Computed values

Hf-Ni-Ir compound HfNiIr2 (space group #123) | DFT (r2SCAN) | rigidity modulus 139 GPa | Young modulus 355 GPa
orthorhombic CrVO4 (space group Cmcm), (112) surface | HSE06, as a correction to r2SCAN+rVV10 (remark: about 0.9 eV less on a face of like energy) | IP (HSE06) 8.31 eV | HSE06 electron affinity of the most stable surface 4.61 eV